According to transition-state theory on rev-vdW-DF2//r²SCAN+rVV10, RuO4 adsorbed on (0001) facet of hexagonal La2O3 bearing 10.0 hydroxyl (OH) groups per square nanometer (surface cell area 1.20 nm², p = 10 Pa) (remark: not checked against measurements; an electron probably moves on adsorption; its electronic state is in doubt; the slab has a lower form; the surface has many forms, and lower ones may exist) has a log10 θ_mol,eq (fractional, non-reactive) at 250 °C of -5.0.
According to transition-state theory on optB88-vdW//r²SCAN+rVV10, the reaction Ru(EtCp)2 → C14H17Ru* + H* (by C-H scission; Ru(EtCp)2 = bis(ethylcyclopentadienyl)ruthenium) at a full inhibitor layer of butanethiol (bound by BuSH → C4H9S* + H*; 4.4 per nm²) on clean NiSi(010) (Pnma setting, b the shortest axis) (surface cell area 1.13 nm², p = 10 Pa) (remark: not checked against measurements; a surface atom is drawn up, over an unknown barrier; from a constrained structure, not a true saddle; the slab has a lower form; with estimated vibrations) has an Arrhenius parameter Ea for the rate constant from the adsorbed state at 250 °C of 3.92 eV, a log10 of the first-order rate constant for reaction of the adsorbed species, in s⁻¹, at 250 °C of -24.7 and a log10 of the reactive uptake coefficient at 250 °C of -33.9.
At the transition-state theory on rev-vdW-DF2//r²SCAN+rVV10 level, the reaction Hf(NMe2)4 → C8H23HfN4* + H* (by C-H scission, on the surface's metal atoms; Hf(NMe2)4 = tetrakis(dimethylamido)hafnium) at a full inhibitor layer of ethanol (bound by EtOH → C2H5O* + ½ H2; 7.8 per nm²), less one molecule per cell, on bare cubic TaN(100), distorted (1.54 nm² cell, gas at 10 Pa) (remark: not checked against measurements; a product has no bond to the surface, and might desorb; assumes that the H is carried off; its electronic state is in doubt; the ideal slab's distortion is peculiar to this cell; with estimated vibrations) shows a log10(net TOF / s⁻¹) at 150 °C, without competing reactions of -31.4, a log10(net TOF / s⁻¹) at 250 °C, without competing reactions of -27.1 and a log10(net TOF / s⁻¹) at 350 °C, without competing reactions of -24.1.
At the r²SCAN+rVV10 level, the reaction Hf(NMe2)4 → C8H23HfN4* + H* (by C-H scission; Hf(NMe2)4 = tetrakis(dimethylamido)hafnium) at a full inhibitor layer of p-toluidine (bound by toluidine → C7H8N* + ½ H2; 1.9 per nm²), less one molecule per cell, on clean Ru(0001) (1.57 nm² of surface per supercell) shows a Bader charge of the reacting Ru atom at the transition state of 0.06 e, a Bader charge of the reacting C atom at the transition state of 0.20 e and a Bader charge of the reacting H atom at the transition state of -0.04 e.
At the rev-vdW-DF2//r²SCAN+rVV10 level, TiBr4 adsorbed on a full inhibitor layer of aniline (bound by aniline → C6H6N* + ½ H2; 4.5 per nm²) on TiN(100) (clean surface) (1.78 nm² of surface per supercell) (remark: not checked against measurements) shows an adsorption energy for molecular (undissociated) adsorption, negative if favourable of -0.40 eV.
According to transition-state theory on ωB97M-V//r²SCAN+rVV10, MoO2Cl2 adsorbed on a full inhibitor layer of (dimethylamino)dimethyl(octyl)silane (bound by SiMe2(nOct)(NMe2) + H* → SiC10H23* + C2H7N; 2.7 per nm²), less one molecule per cell, on a-Al2O3 (7.2 OH/nm²) (1.11 nm² of surface per supercell) (remark: not checked against measurements; it binds more strongly between the inhibitors; one patch of a glass that a learned potential made; rates may be too high at low temperature; the slab has a lower form; with estimated vibrations) has a log10 of the first-order rate constant for molecular desorption in s⁻¹ at 250 °C of 12.6.
At the transition-state theory on optB88-vdW//r²SCAN+rVV10 (no better than guessing on published processes) level, the initial uptake of tris(acetylacetonato)rhodium with no inhibitor on bare Ru(0001) versus amorphous Si3N4 with 4.3 NH2 and 4.3 NH per nm² (precursor partial pressure 10 Pa) (remark: r2SCAN+rVV10 missed its lab check on sticking probabilities; first steps on ideal surfaces, not a film's selectivity; one patch of a glass that a learned potential made; the slab has a lower form; this approach missed its lab check on selectivity; uptake on Ru(0001) may be too high; uptake on Si3N4 may be too low) shows a log10 of the relative uptake rate on Ru(0001) versus Si3N4 at 150 °C of 11.8, a log10 of the relative uptake rate on Ru(0001) versus Si3N4 at 250 °C of 10.7 and a log10 of the relative uptake rate on Ru(0001) versus Si3N4 at 350 °C of 10.1.
At the rev-vdW-DF2//r²SCAN+rVV10 level, methoxo(methyl)bis(methylcyclopentadienyl)hafnium adsorbed on Si(100)-(2×1), with one Cl on each dimer atom (1.18 nm² cell) (remark: not checked against measurements) shows an adsorption energy for molecular (undissociated) adsorption, negative if favourable of -0.57 eV.
According to transition-state theory on rev-vdW-DF2//r²SCAN+rVV10, the reaction RuO4 → RuO4* (with its Ru=O added across a bond of the surface's Si, which opens) on α-cristobalite SiO2(101) surface with 4.9 OCH3 groups per nm² (surface cell area 1.63 nm², p = 10 Pa) (remark: this method missed its lab check on sticking probabilities; with estimated vibrations) has a log10 of the first-order rate constant for reaction of the adsorbed species, in s⁻¹, at 250 °C of -7.1.
At the HSE06-D3(BJ)//r²SCAN+rVV10 level, the reaction Hf(NMe2)4 → HfC8H24N4(H)* (in which the surface's O-H bond parts, with what it took from the surface in brackets; Hf(NMe2)4 = tetrakis(dimethylamido)hafnium) at a full inhibitor layer of butanoic acid (bound by nPrCOOH + OH* → C4H7O2* + H2O; 5.0 per nm²), less one molecule per cell, on a-HfO2 (6.7 OH/nm²) (1.19 nm² of surface per supercell) (remark: not checked against measurements; one patch of a glass that a learned potential made) shows a transition-state energy relative to the separated reactants of 0.35 eV and an energy barrier with respect to the adsorbed state of 1.24 eV.
According to transition-state theory on rev-vdW-DF2//r²SCAN+rVV10, the reaction Hf(NMe2)4 → Hf(NMe2)3* + NMe2* (Hf(NMe2)4 = tetrakis(dimethylamido)hafnium) at a full inhibitor layer of octylphosphonic acid (bound by OctPO3H2 → PC8H18O3* + ½ H2; 5.4 per nm²), less one molecule per cell, on clean Cu(111) (surface cell area 1.48 nm², p = 10 Pa) (remark: not checked against measurements; a surface atom is drawn up, over an unknown barrier; from a constrained structure, not a true saddle; its electronic state is in doubt; the final products' energy is unknown; the inhibitors move aside, over an unknown barrier; the reference layer relaxed to a lower form; with estimated vibrations) has a log10(net TOF / s⁻¹) at 150 °C, without competing reactions of -60.1, a log10(net TOF / s⁻¹) at 250 °C, without competing reactions of -49.6 and a log10(net TOF / s⁻¹) at 350 °C, without competing reactions of -42.5.
At the transition-state theory on rev-vdW-DF2//r²SCAN+rVV10 level, MoCl5 adsorbed on amorphous Si2N2O surface terminated with 1.7 NH2, 3.4 OH and 3.4 NH groups per nm² (1.18 nm² of surface per supercell) (remark: not checked against measurements; includes a surface proton's move; one patch of a glass that a learned potential made; the slab has a lower form) shows an Ea(molecular desorption, 250 °C) in the Arrhenius rate law of 1.17 eV, a log10 of the first-order rate constant for molecular desorption in s⁻¹ at 150 °C of 4.7, a log10 of the first-order rate constant for molecular desorption in s⁻¹ at 250 °C of 7.4, a log10 of the first-order rate constant for molecular desorption in s⁻¹ at 350 °C of 9.2 and a log10 of the first-order rate constant for molecular desorption in s⁻¹ at 450 °C of 10.5.
According to rev-vdW-DF2//r²SCAN+rVV10, the reaction N-H* + Ru(dmbd)(CO)3 → N-Ru(CO)3(dmbd·H)* (Ru(dmbd)(CO)3 = tricarbonyl(2,3-dimethylbutadiene)ruthenium) on a-Si3N4 with 4.3 F/nm² and 4.3 NH/nm² (1.16 nm² of surface per supercell) (remark: r2SCAN+rVV10 missed its lab check on barriers; its edge-sharing tetrahedra may be unusually reactive; one patch of a glass that a learned potential made; the slab has a lower form) has an energy barrier with respect to the adsorbed state of 1.89 eV and a transition-state energy relative to the separated reactants of 1.20 eV.
According to transition-state theory on rev-vdW-DF2//r²SCAN+rVV10, MoCl5 adsorbed on O-precovered Mo(110) (θ = 0.5 ML, threefold hollows, 2×1 structure) (1.12 nm² of surface per supercell) (remark: not checked against measurements; includes a rearrangement of the surface; the adsorbed molecule has a nearly broken bond) has an Ea(molecular desorption, 250 °C) in the Arrhenius rate law of 2.56 eV, a log10 of the first-order rate constant for molecular desorption in s⁻¹ at 150 °C of -12.8, a log10 of the first-order rate constant for molecular desorption in s⁻¹ at 250 °C of -6.9, a log10 of the first-order rate constant for molecular desorption in s⁻¹ at 350 °C of -3.0 and a log10 of the first-order rate constant for molecular desorption in s⁻¹ at 450 °C of -0.2.
At the transition-state theory on rev-vdW-DF2//r²SCAN+rVV10 level, H2O adsorbed on a full inhibitor layer of methanethiol (bound by MeSH → CH3S* + ½ H2; 8.1 per nm²) on clean W(110) (surface cell area 1.48 nm², p = 10 Pa) (remark: r2SCAN+rVV10 missed its lab check on layers' densities and losses) shows a log10 θ_mol,eq (fractional, non-reactive) at 250 °C of -9.1.
According to transition-state theory on optB88-vdW//r²SCAN+rVV10, tricarbonyl(trimethylenemethane)ruthenium adsorbed on a full inhibitor layer of pyridine (bound by pyridine → C5H4N* + H*; 2.0 per nm²) on amorphous MoO3 with an OH density of 4.1 nm⁻², as a model of native Mo oxide (1.46 nm² of surface per supercell) (remark: not checked against measurements; a structure isn't fully relaxed; one patch of a glass that a learned potential made; with estimated vibrations) has an Ea(molecular desorption, 250 °C) in the Arrhenius rate law of 0.93 eV, a log10 of the first-order rate constant for molecular desorption in s⁻¹ at 150 °C of 6.5, a log10 of the first-order rate constant for molecular desorption in s⁻¹ at 250 °C of 8.6 and a log10 of the first-order rate constant for molecular desorption in s⁻¹ at 350 °C of 10.0.